Simulation summary

When Cs3O4F [I4/mmm] is calculated with SevenNet-0 (machine-learned potential), the shear modulus (Hill average) is 9.26 GPa, the Young's modulus (Hill average) is 23.96 GPa, the elastic constant C11 is 35.59 GPa, the elastic constant C12 is 19.85 GPa, the elastic constant C13 is 10.30 GPa and the elastic constant C33 is 27.11 GPa.

We ran DFT (r2SCAN) on Al3B2As4Sb [Cm] and found that its mean electron mass is 0.33 m_e.

We ran DFT (r2SCAN) on TiPdSi2 [P4/mmm] (-1% biaxial strain in the (001) plane) and found that its density of states within about 0.2 eV of the Fermi level is 0.446 states/eV per atom, its mean Fermi velocity is 4.648 10⁵ m/s, its energy relative to the unstrained cell is 2.050 meV/atom and its mean in-plane stress, positive in tension is -2.507 GPa.

We ran DFT-PBEsol on Rb3SbF6 [R3] (biaxially strained by +1% in the (0001) plane) and found that its energy relative to the unstrained cell is 0.502 meV/atom and its mean in-plane stress, positive in tension is 0.565 GPa.

We ran EAM (force field) on the Pd-Co-Pt-Ni compound PdCo2Pt5Ni2 [P2/m] and found that its volume is 13.2 Å³/atom.

We ran r2SCAN+rVV10 on SnSiC2 [Pmm2] and found that its energy of formation is 0.75 eV/atom.

We ran MS-B86bl on Mg2Zn2SSe3 [P-421m] and found that its median energy of the optical transitions is 6.256 eV.

When InSiO3 [P-31m] (-1% uniaxial strain along [1-100]) is calculated with DFT (LDA), the hole mass (harmonic mean over directions) is 1.001 m_e.

We ran DFT (r2SCAN) on indium copper bismuth antimonide (In2Cu2BiSb) [P-4m2] and found that its volume is 23.0 Å³/atom.

We ran HSE06@PBE on Mg5SeTe4 [I-4] and found that its calculated smallest direct gap is 3.179 eV.

When magnesium zinc oxide (MgZnO2) [P3m1] is calculated with DFT (r2SCAN), the energy relative to the Pna21 structure is 1.73 meV/atom.

When Al8P5As3 [Pm] is calculated with DFT-PBEsol, the calculated smallest direct gap is 1.277 eV.